Computed values

Interstitial Co in hexagonal La2O3 (space group P-3m1) (in the lowest form on its migration path) was studied in HSE06 (remark: a rival form or path lies close; the supercell may bias an open shell's anisotropy; not checked against measurements), where its lowest principal value of the elastic dipole (positive if it expands the crystal) (charge 0) equals 14.1 eV, its middle principal value of the elastic dipole (positive if it expands the crystal) (charge 0) equals 16.4 eV and its highest principal value of the elastic dipole (positive if it expands the crystal) (charge 0) equals 21.4 eV.
Within DD-r2SCAN, B on Si's site next to interstitial O in zinc-blende SiGe (space group F-43m) (an ordered alloy, in its lowest form at each charge) (remark: not checked against measurements) is found to have a lowest principal value of the elastic dipole (positive if it expands the crystal) (charge -1, Fermi level at the valence band top) of -7.2 eV, a middle principal value of the elastic dipole (positive if it expands the crystal) (charge -1, Fermi level at the valence band top) of -7.2 eV and a highest principal value of the elastic dipole (positive if it expands the crystal) (charge -1, Fermi level at the valence band top) of 7.3 eV.
A Cr substitutional on In in bixbyite diindium trioxide (ground-state configuration in each charge state) was studied in r2SCAN (remark: the supercell may bias an open shell's anisotropy; not checked against measurements), where its lowest principal value of the elastic dipole (positive if it expands the crystal) (charge +2, Fermi level at the valence band top) equals -8.2 eV, its middle principal value of the elastic dipole (positive if it expands the crystal) (charge +2, Fermi level at the valence band top) equals -7.8 eV and its highest principal value of the elastic dipole (positive if it expands the crystal) (charge +2, Fermi level at the valence band top) equals -5.7 eV.
A missing Ga atom adjacent to a H interstitial in wurtzite gallium mononitride (ground-state configuration in each charge state) was studied in HSE06 (remark: not checked against measurements), where its lowest principal value of the elastic dipole (positive if it expands the crystal) (charge -2, Fermi level at the valence band top) equals 0.5 eV, its middle principal value of the elastic dipole (positive if it expands the crystal) (charge -2, Fermi level at the valence band top) equals 2.4 eV and its highest principal value of the elastic dipole (positive if it expands the crystal) (charge -2, Fermi level at the valence band top) equals 6.3 eV.
A B substitutional on Si adjacent to a B substitutional on Si in alpha-quartz silicon(IV) oxide (ground-state configuration in each charge state) was studied in HSE06 (remark: the pair may not be bound; not checked against measurements), where its lowest principal value of the elastic dipole (positive if it expands the crystal) (charge -2, Fermi level at the valence band top) equals -8.5 eV, its middle principal value of the elastic dipole (positive if it expands the crystal) (charge -2, Fermi level at the valence band top) equals -7.1 eV and its highest principal value of the elastic dipole (positive if it expands the crystal) (charge -2, Fermi level at the valence band top) equals -3.6 eV.
A N substitutional on O in sapphire (aluminum(III) oxide) (ground-state configuration in each charge state) was studied in DD-r2SCAN (remark: not checked against measurements), where its lowest principal value of the elastic dipole (positive if it expands the crystal) (charge -1, Fermi level at the valence band top) equals -0.3 eV, its middle principal value of the elastic dipole (positive if it expands the crystal) (charge -1, Fermi level at the valence band top) equals 7.9 eV and its highest principal value of the elastic dipole (positive if it expands the crystal) (charge -1, Fermi level at the valence band top) equals 9.8 eV.
A Zn interstitial in 2H-aluminium nitride (ground-state configuration along the migration path) was studied in r2SCAN (remark: a rival form or path lies close; not checked against measurements), where its lowest principal value of the elastic dipole (positive if it expands the crystal) (charge 0) equals 12.6 eV, its middle principal value of the elastic dipole (positive if it expands the crystal) (charge 0) equals 20.0 eV and its highest principal value of the elastic dipole (positive if it expands the crystal) (charge 0) equals 34.4 eV.
A F substitutional on C in 4H-carborundum (space group P63mc, No. 186) (ground-state configuration in each charge state) was studied in DD-r2SCAN (remark: not checked against measurements), where its lowest principal value of the elastic dipole (positive if it expands the crystal) (charge +1, Fermi level at the valence band top) equals -4.6 eV, its middle principal value of the elastic dipole (positive if it expands the crystal) (charge +1, Fermi level at the valence band top) equals 5.5 eV and its highest principal value of the elastic dipole (positive if it expands the crystal) (charge +1, Fermi level at the valence band top) equals 18.6 eV.
Si on the Mo site in α-moly disilicide was studied in PBEsol (remark: not checked against measurements), where its lowest principal value of the elastic dipole (positive if it expands the crystal) equals -2.3 eV, its middle principal value of the elastic dipole (positive if it expands the crystal) equals 5.7 eV and its highest principal value of the elastic dipole (positive if it expands the crystal) equals 10.7 eV.
Within HSE06, a Li interstitial in β-gallium sesquioxide (ground-state configuration in each charge state) (remark: not checked against measurements) is found to have a lowest principal value of the elastic dipole (positive if it expands the crystal) (charge +1, Fermi level at the valence band top) of 0.9 eV, a middle principal value of the elastic dipole (positive if it expands the crystal) (charge +1, Fermi level at the valence band top) of 4.7 eV and a highest principal value of the elastic dipole (positive if it expands the crystal) (charge +1, Fermi level at the valence band top) of 10.9 eV.
Within r2SCAN, Zn on Si's site next to a vacancy of Si in diamond cubic Si (space group Fd-3m) (in its lowest form at each charge) is found to have a lowest principal value of the elastic dipole (positive if it expands the crystal) (charge 0) of -22.1 eV, a middle principal value of the elastic dipole (positive if it expands the crystal) (charge 0) of -10.7 eV and a highest principal value of the elastic dipole (positive if it expands the crystal) (charge 0) of -10.7 eV.
Within r2SCAN, a Pd substitutional on Si in β-trisilicon tetranitride (space group P63/m, No. 176) (ground-state configuration in each charge state) (remark: the spin is unsure; the supercell may bias an open shell's anisotropy; not checked against measurements) is found to have a lowest principal value of the elastic dipole (positive if it expands the crystal) (charge 0) of 5.3 eV, a middle principal value of the elastic dipole (positive if it expands the crystal) (charge 0) of 14.3 eV and a highest principal value of the elastic dipole (positive if it expands the crystal) (charge 0) of 20.0 eV.
Mo on Hf's site in monoclinic HfO2 (space group P21/c) (in its lowest form at each charge) was studied in r2SCAN (remark: the supercell may bias an open shell's anisotropy; not checked against measurements), where its lowest principal value of the elastic dipole (positive if it expands the crystal) (charge +1, Fermi level at the valence band top) equals -9.5 eV, its middle principal value of the elastic dipole (positive if it expands the crystal) (charge +1, Fermi level at the valence band top) equals -4.8 eV and its highest principal value of the elastic dipole (positive if it expands the crystal) (charge +1, Fermi level at the valence band top) equals -3.0 eV.
Within HSEsol, a missing In atom in CuAu-I ordered InGaAs2 (space group P-4m2, No. 115) (atomically ordered alloy, global-minimum geometry for each charge state q) (remark: not checked against measurements) is found to have a lowest principal value of the elastic dipole (positive if it expands the crystal) (charge -2, Fermi level at the valence band top) of -19.9 eV, a middle principal value of the elastic dipole (positive if it expands the crystal) (charge -2, Fermi level at the valence band top) of -11.3 eV and a highest principal value of the elastic dipole (positive if it expands the crystal) (charge -2, Fermi level at the valence band top) of -4.8 eV.
Within DD-r2SCAN, P on O's site in MgO (space group Fm-3m) (in its lowest form at each charge) (remark: the supercell may bias an open shell's anisotropy; not checked against measurements) is found to have a lowest principal value of the elastic dipole (positive if it expands the crystal) (charge 0) of 17.5 eV, a middle principal value of the elastic dipole (positive if it expands the crystal) (charge 0) of 25.9 eV and a highest principal value of the elastic dipole (positive if it expands the crystal) (charge 0) of 25.9 eV.
Within r2SCAN, Sc on Ti's site in anatase TiO2 (space group I41/amd) (in its lowest form at each charge) (remark: not checked against measurements) is found to have a lowest principal value of the elastic dipole (positive if it expands the crystal) (charge -1, Fermi level at the valence band top) of 5.8 eV, a middle principal value of the elastic dipole (positive if it expands the crystal) (charge -1, Fermi level at the valence band top) of 9.7 eV and a highest principal value of the elastic dipole (positive if it expands the crystal) (charge -1, Fermi level at the valence band top) of 9.7 eV.
A Mn substitutional on Ni in MnP-type nickel monosilicide (space group Pnma, No. 62) was studied in PBEsol (remark: not checked against measurements), where its lowest principal value of the elastic dipole (positive if it expands the crystal) equals -1.4 eV, its middle principal value of the elastic dipole (positive if it expands the crystal) equals 0.1 eV and its highest principal value of the elastic dipole (positive if it expands the crystal) equals 3.2 eV.
Within PBEsol, a Sc substitutional on Co in CaF2-type cobalt disilicide (remark: not checked against measurements) is found to have a lowest principal value of the elastic dipole (positive if it expands the crystal) of 3.2 eV, a middle principal value of the elastic dipole (positive if it expands the crystal) of 25.0 eV and a highest principal value of the elastic dipole (positive if it expands the crystal) of 25.0 eV.
Within r2SCAN, N on O's site next to a vacancy of O in monoclinic ZrO2 (space group P21/c) (in its lowest form at each charge) (remark: the supercell may bias an open shell's anisotropy; not checked against measurements) is found to have a lowest principal value of the elastic dipole (positive if it expands the crystal) (charge 0) of -0.8 eV, a middle principal value of the elastic dipole (positive if it expands the crystal) (charge 0) of 0.3 eV and a highest principal value of the elastic dipole (positive if it expands the crystal) (charge 0) of 1.8 eV.
A P substitutional on O in indium gallium zinc oxide (space group P2/m, No. 10) (ordered cation distribution, stable (not metastable) configuration for each charge state) was studied in HSE06 (remark: not checked against measurements), where its lowest principal value of the elastic dipole (positive if it expands the crystal) (charge -1, Fermi level at the valence band top) equals 17.0 eV, its middle principal value of the elastic dipole (positive if it expands the crystal) (charge -1, Fermi level at the valence band top) equals 19.2 eV and its highest principal value of the elastic dipole (positive if it expands the crystal) (charge -1, Fermi level at the valence band top) equals 19.8 eV.
B at a substitutional site adjacent to a vacancy in carbon (space group Fd-3m, No. 227) (ground-state configuration in each charge state) was studied in DD-r2SCAN, where its lowest principal value of the elastic dipole (positive if it expands the crystal) (charge +1, Fermi level at the valence band top) equals 0.4 eV, its middle principal value of the elastic dipole (positive if it expands the crystal) (charge +1, Fermi level at the valence band top) equals 6.7 eV and its highest principal value of the elastic dipole (positive if it expands the crystal) (charge +1, Fermi level at the valence band top) equals 6.7 eV.
A Co substitutional on Si in sinoite (disilicon dinitride oxide) (ground-state configuration in each charge state) was studied in r2SCAN (remark: the supercell may bias an open shell's anisotropy; not checked against measurements), where its lowest principal value of the elastic dipole (positive if it expands the crystal) (charge 0) equals 3.9 eV, its middle principal value of the elastic dipole (positive if it expands the crystal) (charge 0) equals 6.9 eV and its highest principal value of the elastic dipole (positive if it expands the crystal) (charge 0) equals 7.4 eV.
Within PBEsol, a Pd substitutional on Ti adjacent to a missing Ti atom in osbornite (titanium(III) nitride) (ground-state configuration along the migration path) (remark: a rival form or path lies close; not checked against measurements) is found to have a lowest principal value of the elastic dipole (positive if it expands the crystal) of 1.7 eV, a middle principal value of the elastic dipole (positive if it expands the crystal) of 6.0 eV and a highest principal value of the elastic dipole (positive if it expands the crystal) of 6.4 eV.
Within DD-r2SCAN, a N substitutional on O adjacent to a N substitutional on O in zincite (zinc monoxide) (ground-state configuration in each charge state) (remark: not checked against measurements) is found to have a lowest principal value of the elastic dipole (positive if it expands the crystal) (charge +2, Fermi level at the valence band top) of 10.5 eV, a middle principal value of the elastic dipole (positive if it expands the crystal) (charge +2, Fermi level at the valence band top) of 13.3 eV and a highest principal value of the elastic dipole (positive if it expands the crystal) (charge +2, Fermi level at the valence band top) of 14.3 eV.